Calculated properties

biaxially strained H-covered Si(001)-(2×1), ε = −3.0%, reaction Ge2H6(g) + H* → GeH3* + GeH4(g) (exchange with a surface group; the two bonds swap partners) at a surface Si atom, 2.22 nm² simulation cell; transition-state theory on r²SCAN+rVV10 (remark: not checked against measurements; a lower path may exist); log10 r (r in s⁻¹ per free site), from the gas phase at 1 Torr and 400 °C -16.1; log10 r (r in s⁻¹ per free site), from the gas phase at 1 Torr and 600 °C -11.7; log10 r (r in s⁻¹ per free site), from the gas phase at 1 Torr and 800 °C -8.9; log10 r (r in s⁻¹ per free site), from the gas phase at 1 Torr and 1000 °C -7.0; common logarithm of the rate constant in s⁻¹ for the adsorbed reactant to cross the barrier at 400 °C -7.0; common logarithm of the rate constant in s⁻¹ for the adsorbed reactant to cross the barrier at 600 °C -2.3